Crystal & System & Method & Remark & Result \\
\hline
mono-H-terminated Si(100)-(2×1) (one H bonded to each dimer atom) & etch step (*Si)Si(OH)3 + H2O(g) → *SiH + Si(OH)4(g) (H2O breaking the last Si-Si back bond; once the site has reacted with 2 H2O), in-plane supercell area: 1.18 nm2 & rev-vdW-DF2//r²SCAN+rVV10 & not checked against measurements & energy of adsorption before the reaction step (negative if bound) -0.42 eV; ΔE (separated reactants → separated products) -0.99 eV; reaction energy from the separated reactants to the adsorbed products, before desorption -1.33 eV; E$_{des}$ of the gaseous product 0.34 eV \\
amorphous SiO$_2$ slab with an areal density of 4.1 OH per nm² & etch step (*O)2SiF2 + H2O(g) → (*O)SiF2(OH) + *OH (H2O breaking the Si-O back bond), reactant-state bonds at one Si centre: r(Si–F) = 1.58/1.58 Å, r(Si–O) = 1.59/1.61 Å, cell area = 1.45 nm² & ωB97M-V//r²SCAN+rVV10 with a CCSD(T) cluster correction & not checked against measurements; one patch of a glass that a learned potential made; one site of one small amorphous model; the reference surface relaxed to a lower form; the surface is metastable, as it has a lower form & energy of adsorption before the reaction step (negative if bound) -0.32 eV; reaction energy from the separated reactants to the product -0.16 eV \\